First-principles data

Compound; Space group; System; Functional; Remark; Result
the reaction HCOOH* → HCO* + OH* on Mo(321) precovered with 1.2 C6H6 per nm²; -; 1.67 nm² cell; harmonic transition-state theory on optB88-vdW//rev-vdW-DF2; "the same calculation in rev-vdW-DF2 missed its lab check on clean surfaces' barriers; any barrier to entering the layer is left out"; log10 of the reactive sticking probability at 300 °C, assuming no blocking by the layer 0.0
reaction MoH2Cp2* → MoH2(Cp)* + (Cp)* on Mo/Si-terminated tetragonal MoSi2(110); -; -; rev-vdW-DF2; -; "breaking Mo-C bond distance at the TS 2.99 Å; TS imaginary mode frequency with a frozen slab (absolute value) 31 1/cm; net adsorbate charge at the transition state from Bader analysis -0.59 e; zero-point energy correction to the forward activation energy -0.02 eV"
(-111)-oriented monoclinic HfO2 with a bare surface; -; band of the C-H stretch of CH3 bonded to Si (one mode per cell) at the reacting site after the step SiMe3Cl → SiMe3* + Cl*, cell area 1.3 nm²; DFT-PBEsol; "not checked against measurements; the product may have lower forms; rough, from few k-points"; IR intensity per cell summed over both in-plane directions 4.6 km/mol
O atom adsorbed on Ir(211) at an O precoverage of 9.1 nm⁻²; -; surface cell area 1.09 nm²; rev-vdW-DF2; "the layer rearranges into a higher form than its reference, and a lower one may exist; the layer has a lower arrangement that the search missed; the search may have missed a lower arrangement of the layer"; shortest O–Ir bond length between adsorbate and surface 1.93 Å
amorphous multicomponent oxide with In, Ga and Zn cations in a mole ratio of 1:3:6; -; "O atom (of a hydroxyl; neighbours Zn at 1.98 Å (which has 4 O), Zn at 2.05 Å (4 O), Zn at 2.08 Å (4 O); H at 0.997 Å; 1.0 Å from the defect) at interstitial H (charge +1; as a hydroxyl; nearest metals Zn at 2.4 Å, Zn at 2.4 Å, Zn at 2.5 Å, Ga at 2.6 Å and Zn at 2.6 Å)"; LAK ΔSCF on r2SCAN geometries; "a learned potential made the glass; without the cell's charged background, about 0.2 eV higher per unit of positive charge"; O 1s BE shift vs. mean O BE of the defect-free film 1.25 eV
Hf0.5Zr0.5O2 with the monoclinic P21/c structure and dual cation substitution by La (9.38%) and V (9.38%); -; zero stress, one Hf13Zr13La3V3O64 special quasirandom structure (SQS); DFT-HSE06; -; "orientationally averaged static dielectric constant, clamped cell 23.2; smallest principal value of εr^S (static) 18.2; intermediate principal static κ at fixed strain 24.0; maximum principal value of the clamped static dielectric tensor (constant strain) 27.3"
interstitial O in non-crystalline Ga-Zn oxide of metal ratio Ga:Zn = 2:1; -; EF − E_CBM = 0, Δμ = 0 with respect to ½O2; HSE06 (relaxed in HSE06); "a learned potential made the glass; not checked against measurements, and a related check on crystals missed"; "formation energy standard deviation among defect sites, charge 0 0.17 eV; formation energy standard deviation among defect sites, charge -1 0.31 eV; formation energy standard deviation among defect sites, charge -2 0.42 eV"
amorphous phase of InGaZnO4 (270 K/ps quench); -; "O atom (bonded to 3 In; 3.74 Å from the defect) at an O vacancy with one H 3.6 Å away (charge -1; as H on metal; the missing O was bonded to 2 In and 1 Ga; the metals nearest to the vacant site are Zn at 1.5 Å, In at 1.9 Å, Zn at 2.1 Å, Zn at 2.6 Å and Ga at 3.0 Å)"; HSE06 on r2SCAN geometries; "such values missed their lab check; a learned potential made the glass; metals trap two of the electrons, and in HSE06 such forms are almost never as stable as charge +1; includes a lasting rearrangement of the glass"; ¹⁷O NMR quadrupolar coupling parameter C_Q 5.20 MHz
carbon; Fd-3m, no. 227; point defect Pt_C, charge state -1, 3 unpaired electrons; HSE06 (partly with r2SCAN force constants) + T-matrix; "not checked against measurements; leaves out scattering by the defect's spin or reorientation; from a small supercell, whose images affect the defect strongly"; lowest resonance frequency of phonon scattering from scattering phase shifts, sharp and broad resonances alike 4.7 THz
4H-carborundum; -; point defect Mo_i, 4H polytype, charge +1, spin 1/2, about C3v symmetry, nucleus: Mo with 6 Si at 2.19 to 2.57 Å and 6 C at 2.19 to 2.31 Å, part of the defect and with the most spin; DFT-HSE06; "transition-metal guests' couplings missed their lab check; the orbital term is left out, and may be large"; "smallest-magnitude principal value of the ⁹⁵Mo hyperfine tensor 21.1 MHz; middle-magnitude principal component of the molybdenum-95 hyperfine interaction 78.7 MHz; largest-magnitude principal value of the ⁹⁵Mo hyperfine tensor 78.7 MHz; core spin-polarisation contribution to A_iso(⁹⁵Mo) 10.9 MHz"
the aqueous cleavage of the Si-O bond of Si(OH)3-OH by HF; -; 6 further explicit waters, etchant at 1 mol/L, associative path; r2SCAN-D4/SMD//B3LYP-D4; "this method missed its lab check; in ωB97M-V/SMD it lies below a neighboring minimum, so is no barrier from that side"; TS2 free energy referenced to the free reactants (H-transfer step, T = 25 °C) 23.9 kJ/mol
β-gallium sesquioxide; -; (Si_Ga–Zn_Ga) defect complex, charge +1, spin 1/2, on the Ga site with 4 O at a mean 1.84 Å and the Ga site with 4 O at a mean 1.84 Å, about C1 symmetry, nucleus: Ga with 4 O at 1.82 to 1.87 Å, 3.26 Å from the atom with the most spin; DFT-HSE06; the sign means little, as η is near 1; "⁶⁹Ga quadrupole coupling constant 19.5 MHz; quadrupole asymmetry parameter 0.96"
amorphous Ga-Zn mixed oxide with a molar Ga-to-Zn ratio of 5:1; -; "O atom (bonded to 3 Ga; 2.84 Å from the defect) at an O vacancy with one H 2.0 Å away (charge -1; as H on metal; the missing O was bonded to 3 Ga; the metals nearest to the vacant site are Ga at 1.2 Å, Ga at 1.5 Å, Ga at 2.9 Å, Ga at 3.3 Å and Ga at 3.5 Å)"; LAK on r2SCAN geometries; "such values missed their lab check; a learned potential made the glass; metals trap two of the electrons; includes a lasting rearrangement of the glass"; ¹⁷O NMR quadrupolar coupling parameter C_Q 5.43 MHz
an extra Sn atom in phosphosilicate glass with one P to eight Si; -; charge +3, Fermi level at mid-gap, mean over cells' lowest sites; r2SCAN+rVV10 on r2SCAN geometries; "not checked against measurements; the glass is a bond-switching model; charge or spin leaves the guest in some cells"; "E_sol (ref. bulk Sn) 6.16 eV; solution energy (atomic Sn reference) 2.77 eV"
interstitial H in non-crystalline In-Sc oxide of metal ratio In:Sc = 5:1; -; EF − E_CBM = 0, Δμ = 0 with respect to ½H2; DFT-r2SCAN; "a learned potential made the glass; not checked against measurements"; "formation energy standard deviation among defect sites, charge +1 0.12 eV; std. dev. of ΔEf among defect sites (charge state -1, only hydride sites kept at -1) 0.32 eV"
amorphous Si44O66 (SiOₓ, x = 1.5); -; one triplet O2 molecule, most favorable site in one cell, center to nearest glass atom 2.99 Å before insertion, shortest contact after insertion 2.99 Å for O–O; PBE0-D3(BJ) on r2SCAN+rVV10 geometries; "not checked against measurements; the glass is a bond-switching model; the search can miss sites where the gas takes an electron or reacts"; incorporation energy E_inc (free-gas reference, negative means bound) -0.19 eV
sinoite (disilicon dinitride oxide); -; point defect Mn_Si, charge -1, spin 2, about C1 symmetry, nucleus: Si with 1 O at 1.64 Å and 3 N at 1.68 to 1.74 Å, 3.0 Å from the atom with the most spin; DFT-HSE06; the isotropic part lacks core polarization; "A_iso(²⁹Si) -3.79 MHz; b(²⁹Si) (A∥ = a + 2b) -0.60 MHz"
amorphous In-Ga mixed oxide with a molar In-to-Ga ratio of 1:2; -; "O atom (bonded to 1 In and 2 Ga; 3.06 Å from the defect) at an O vacancy holding one H (charge +1; as H on metal; the missing O was bonded to 2 In and 1 Ga; nearest metals Ga at 1.9 Å, In at 2.7 Å, Ga at 3.0 Å, Ga at 3.2 Å and In at 3.2 Å)"; LAK on r2SCAN geometries; "such values missed their lab check; a learned potential made the glass"; ¹⁷O NMR quadrupolar coupling parameter C_Q 4.33 MHz
clean (10-10) facet of GaN; -; ordered monolayer of C6H6O (R-OH → RO* + H*, R = phenyl, H* on a surface anion), 2.43 × 10¹⁴ molecules/cm², 2 per cell; rev-vdW-DF2; -; "average number of bonds to the surface 1.5 per molecule; mean molecule–substrate oxygen–gallium bond distance 1.93 Å; adsorbate carbon to surface gallium bond length 2.28 Å"
wurtzite GaN alloyed with Ca and Zr at 8.33% and 8.33% of the cation sites, respectively; -; (0001) film, in-plane biaxial strain -2%, a single quasi-random Ga40Ca4Zr4N48 configuration, best (lowest) unconstrained path found for reversing P in 48 f.u.; DFT (LDA); not checked against measurements; ferroelectric switching barrier 102.2 meV per formula unit
rhombohedral lanthanum aluminium oxide; R-3c, no. 167; (Ca_La–N_O) defect complex, global-minimum configuration found for each charge state; DFT-HSE06; "rough, as the host's stress is far from linear; the supercell may bias an open shell's anisotropy; depends on the cell's size; not checked against measurements"; "change in formation energy per unit tensile biaxial strain in the (001) plane for charge state +3 with the Fermi level at the valence band maximum -44 meV/%; lowest slope of formation energy vs. tensile strain among defect orientations, uniaxial stress along [100], charge +3, Fermi level at the valence band maximum -49 meV/%; strain coefficient of the formation energy (tension positive) for uniaxial loading along [100] with free lateral relaxation, most positive over orientations, charge +3, Fermi level at EV 25 meV/%"
amorphous In-Ga mixed oxide with a molar In-to-Ga ratio of 3:1; -; "In atom (bonded to 6 O; 3.80 Å from the defect) at an O vacancy with one H 2.3 Å away (charge -1; as H on metal; the missing O was bonded to 3 In; the metals nearest to the vacant site are In at 1.3 Å, In at 2.0 Å, In at 2.5 Å, In at 3.7 Å and In at 3.8 Å)"; LAK on r2SCAN geometries; "such values missed their lab check, which had only other elements; a learned potential made the glass; the structure isn't a minimum in HSE06; it may ionize in a larger cell; metals trap two of the electrons, and in HSE06 such forms are almost never as stable as charge +1"; ¹¹⁵In NQCC (C_Q) 158 MHz
zirconium-doped α-Ga2O3, R-3c, with Zr substituting for 1.56% of the Ga atoms (6.5×10²⁰ /cm³); -; periodic dopants in charge state q = 0, undoped lattice parameters from r2SCAN; DFT-r2SCAN; not checked against measurements; "mean Δa/a0 (free cell) 0.309 %; lattice strain Δc/c₀ at zero stress 0.283 %; relative linear expansion perpendicular to c expected on cell optimization 0.322 %; linear lattice strain per unit dopant concentration 4.77 Å^3; computed lattice-strain contribution to the doping-induced band gap change -0.104 eV"
amorphous In-Zn mixed oxide with a molar In-to-Zn ratio of 2:1; -; "O atom (bonded to 3 In and 1 Zn; 2.81 Å from the defect) at interstitial H (charge -1; as H on metal; nearest metals In at 1.9 Å, In at 2.0 Å, Zn at 2.9 Å, In at 3.1 Å and In at 3.1 Å)"; LAK on r2SCAN geometries; "such values missed their lab check; a learned potential made the glass; usually not the lowest form at this charge"; ¹⁷O NMR quadrupolar coupling parameter C_Q -1.88 MHz
the aqueous cleavage of the Si-N bond of Si(OPO(OH)2)(OH)2-NHSiH3 (a cluster model of nitride in phosphoric acid) by HF2⁻ with NH4⁺; -; 3 further explicit waters, etchant at 1 mol/L, its parts already together, associative path; r2SCAN-D4/SMD//B3LYP-D4; "this method missed its lab check; the change with temperature is unreliable; ωB97M-V's Si-N barriers are far below those from measured etch rates"; log10 of the reaction rate per bond in 1/s from the Eyring equation at 80 °C with the preassociated etchant complex at 1 M 10.1
third intermediate in the aqueous cleavage of the Si-O bond of SiF3-OTi(OH)3 (a cluster model of a silicate of Ti) by F⁻; -; "3 further explicit waters, etchant at 1 mol/L, associative path; at this point: adduct"; ωB97M-V/SMD//B3LYP-D4; -; "Si–O(leaving group) Wiberg bond index 0.51; partial charge on the central Si from IAO population analysis 1.95 e; charge of the departing O atom in the intrinsic atomic orbital basis -0.74 e"
hydroxylated α-Al2O3(0001), with 15.3 bridging OH per nm²; -; "band of the bend of OH bonded to two Al (the 2nd highest in wavenumber of 3 such; one mode per cell) at the reacting site before the step O-H* + HfBr4 → O-HfBr3* + HBr, 1.4 nm² cell"; DFT-PBEsol; "such values missed their lab check in r2SCAN+rVV10; less sure, as it couples to atoms that were held"; harmonic normal-mode frequency 782 1/cm
ruthenium monoaluminide; Pm-3m, no. 221; random substitution of ruthenium by platinum, 24% of Ru sites, equivalent to 11.8 per 100 total lattice sites; DFT-PBEsol; -; "minimum interatomic distance r_min for Pt-Pt pairs 2.94 Å; minimum Pt–Ru nearest-neighbor distance 2.92 Å; minimum Pt–Al nearest-neighbor distance 2.55 Å; minimum interatomic distance r_min for Ru-Ru pairs 2.94 Å; minimum Ru–Al nearest-neighbor distance 2.50 Å; minimum interatomic distance r_min for Al-Al pairs 2.79 Å"
amorphous In-Ga-Zn oxide (In:Ga:Zn = 1:2:1); -; O atom (bonded to 1 In and 3 Ga at 1.88 to 2.38 Å), defect-free, quenched sample 7; HSE06 on r2SCAN geometries; "such values missed their lab check; a learned potential made the glass"; ¹⁷O NMR quadrupolar coupling parameter C_Q 2.30 MHz
alpha-tin(II) oxide; -; (K_Sn–Y_Sn) defect complex, net charge 0 e; DFT-r2SCAN; -; "Bader atomic charge at a single O site (distance to defect centre: 1.5 Å) -1.34 e; Bader atomic charge at a single O site (distance to defect centre: 1.6 Å) -1.34 e; mean QTAIM charge q(O) of 2 atoms 3.1 Å from the centre of the defect -1.35 e; Bader atomic charge at a single Sn site (distance to defect centre: 3.1 Å) 1.31 e; Bader atomic charge at a single Sn site (distance to defect centre: 3.2 Å) 1.31 e; mean QTAIM charge q(O) of 2 atoms 3.2 Å from the centre of the defect -1.31 e"
InF3(01-12); -; ligand transfer F* + GaCl3 → Cl* + GaFCl2, which hands Cl to a top In atom (originally bonded to 6 F), 1.17 nm² cell; transition-state theory on rev-vdW-DF2//r2SCAN+rVV10; "r2SCAN+rVV10 missed its lab check on barriers; a higher saddle may lie on the way; the products lie above the transition state"; "log10 k (k in s⁻¹) at 150 °C, starting from the adsorbed state 2.8; log10 k (k in s⁻¹) at 250 °C, starting from the adsorbed state 4.5; log10 k (k in s⁻¹) at 350 °C, starting from the adsorbed state 5.6"
amorphous In-Ga mixed oxide with a molar In-to-Ga ratio of 1:1; -; "Ga atom (bonded to 5 O; 3.81 Å from the defect) at an O vacancy (charge 0; the missing O was bonded to 3 Ga; nearest metals Ga at 1.4 Å, Ga at 1.9 Å, Ga at 2.3 Å, In at 3.4 Å and Ga at 3.7 Å)"; DFT-r2SCAN; "such values missed their lab check; a learned potential made the glass"; "⁷¹Ga C_Q 9.1 MHz; η (EFG) 0.43"